Computed values

Within LDA, hexagonal InVSe2(11-20) surface (space group P-6m2) (slab thickness = 4.9 Å) is found to have a density of states within about 0.2 eV of the Fermi level of 0.562 states/eV per atom.
The point defect Hg_Na in cubic NaInGe (space group F-43m) (1-in-8 replacement) was studied in r2SCAN, where its density of states within about 0.4 eV of the Fermi level equals 0.148 states/eV per atom.
The point defect Bi_Cu in monoclinic Na3Cu2SbO6 (space group C2/m) (1-in-6 replacement) was studied in PBEsol (remark: not the ground state), where its net spin moment of the cell equals 4 μB and its largest spin moment on one atom equals 0.550 μB.
The point defect Co_Sn in stannite Cu2HgSnTe4 (1-in-4 replacement) was studied in r²SCAN+rVV10 (remark: doubtful: it includes the strain energy of another functional's geometry), where its substitution energy equals 0.86 eV.
The (110) surface of Y4IrAg3 (space group P4/mmm) (4.9 Å film) was studied in PBEsol, where its density of states within about 0.2 eV of the Fermi level equals 0.795 states/eV per atom.
Within r2SCAN, the neutral point defect H_i in trigonal CsRbCdHgSb2 (space group P3m1) (relative to the pure elements, supercell of 24 atoms) is found to have a formation energy of 0.99 eV.
Within r²SCAN+D3(BJ), monoclinic Hf4S2Se5Te (space group Pm) is found to have a lattice constant a of 6.482 Å, a lattice constant b of 3.747 Å and a lattice constant c of 12.60 Å.
The (001) surface of RhPt2Bi4 (space group C2/m) (12.1 Å film) was studied in vdW-DF2, where its density of states within about 0.2 eV of the Fermi level equals 0.584 states/eV per atom.
Within LC-ωPBE, monoclinic SnBi2As2S7 (space group Cm) (remark: doubtful: the k-mesh, or the interpolation on it, may be too coarse) is found to have a theoretical band gap of 3.69 eV.
tetragonal Sr2Ca2Mg(110) surface (space group I4/mmm) (slab thickness = 11.7 Å) was studied in r²SCAN+SOC, where its surface energy equals 0.46 J/m2.
rhombohedral Al5PAsSb3 (space group R3m) was studied in HSE06, where its formation energy equals -0.38 eV/atom.
Within MACE-MPA-0 (machine-learned potential), tetragonal Ti2Ta3NbMn6 (space group I4mm) is found to have a bulk modulus of 236 GPa.
Within HSE06, the point defect Na_Li (next to 4 Li and 4 Si) in cubic Li2MgSi (space group F-43m) (1-in-32 replacement) is found to have a theoretical widest gap near the Fermi level of 0.443 eV and a theoretical gap between filled and empty levels of 0.443 eV.
Within vdW-DF2, the neutral point defect Fe_Zn in tetragonal MnFe2ZnN (space group P4/mmm) (relative to the pure elements, supercell of 30 atoms) (remark: doubtful: it includes the strain energy of another functional's geometry) is found to have a formation energy of 0.57 eV.
Within r2SCAN, Ta substituting for Th in Rb2Li2ThO4 (space group C2/m) (25% Ta) (remark: doubtful: the result may have an error that comes from the set-up or the analysis) is found to have a largest spin moment on one atom of 0.085 μB.
The neutral point defect V_O (site 7 of 8) in monoclinic HfSn2GeO8 (space group Cm) (relative to the pure elements, supercell of 36 atoms) was studied in r2SCAN, where its formation energy equals 4.38 eV.
Within PBEsol, Ca3Al2O6 (space group I4/mmm) is found to have a lowest optical phonon at the zone centre (negative if imaginary) of 124.5 cm⁻¹.
A film, in (110) orientation, of TiMo2 (about 11 Å thick, with aluminum in place of the outermost titanium) was studied in r2SCAN, where its density of states within about 0.2 eV of the Fermi level equals 0.862 states/eV per atom.
tetragonal V2WRh(110) surface (space group P4/mmm) (slab thickness = 8.6 Å) was studied in vdW-DF2 (remark: doubtful: it includes the strain energy of another functional's geometry), where its surface energy equals 2.01 J/m2.
Within PBEsol, cubic HfRuCoAl(110) surface (space group F-43m) (slab thickness = 6.5 Å) is found to have a surface energy of 2.49 J/m2.
Within WC, the (010) surface of TiMo3 (space group Cmmm) (11.2 Å film) is found to have a work function of 4.61 eV.
The point defect Si_Ga in cubic Cr6GaAs (space group Pm-3) (1-in-4 replacement) was studied in LAK (remark: doubtful: it includes the strain energy of another functional's geometry), where its substitution energy equals -1.14 eV.
hexagonal MgIrGe (space group P-62m) was studied in HSE06, where its density of states within about 0.4 eV of the Fermi level equals 0.233 states/eV per atom.
cubic BaBi3 (space group Pm-3m) was studied in PBEsol (remark: doubtful), where its mean Fermi velocity equals 7.301 10⁵ m/s.
Within r2SCAN, rhombohedral WRu3Ge4 (space group R3) is found to have a lattice constant a of 6.921 Å and a lattice constant c of 8.435 Å.
The point defect Al_Ru in tetragonal SrRuO3 (space group I4/mcm) (Al doping level: 25%) was studied in r²SCAN+rVV10, where its density of states within about 0.4 eV of the Fermi level equals 0.390 states/eV per atom, its spin polarisation near the Fermi level equals -6.89 %, its net spin moment of the cell equals 4.241 μB and its largest spin moment on one atom equals 1.714 μB.
Within HISS, NaInSi2O6 clinopyroxene(001) surface (slab thickness = 5.1 Å) is found to have a theoretical smallest direct gap of 3.828 eV.
The neutral point defect V_Zr (next to 3 C and 3 N) in hexagonal Zr3NbC2N2 (space group P-6m2) (relative to the pure elements, supercell of 32 atoms) was studied in PBEsol, where its formation energy equals 5.99 eV.
Within HSE06+D3(BJ), N substituting for S (site 5 of 6) in HfZrPtS6 (space group P3m1) (1 in 24) is found to have a theoretical widest gap near the Fermi level of 1.341 eV, a theoretical gap between filled and empty levels of 1.341 eV, a net spin moment of the cell of 1 μB and a largest spin moment on one atom of 0.775 μB.
The point defect Cl_S (site 2 of 4) in monoclinic NbW3S4Te4 (space group Pm) (1-in-8 replacement) was studied in optB88-vdW, where its density of states within about 0.4 eV of the Fermi level equals 0.321 states/eV per atom.
The neutral point defect V_Sb in tetragonal AgCu2SbTe4 (space group I-42m) (40 atoms/cell) was studied in HISS, where its density of states within about 0.4 eV of the Fermi level equals 0.287 states/eV per atom.
A nanosheet of monoclinic Mo5S7SeTe2 (space group Cm) (1-layer) was studied in rev-vdW-DF2 (remark: doubtful), where its ionization potential equals 5.55 eV.